Simulation summary

RPBE predicts that substitutional Ti on the Ru site at the Σ3 (111)[1-10] symmetric tilt grain boundary of CsCl-type RuAl (Γ = 1/0.62 atoms/nm²) (remark: not checked against measurements) has a lowest segregation energy, referenced to a substitutional site in bulk RuAl (negative values favour segregation) of -0.66 eV.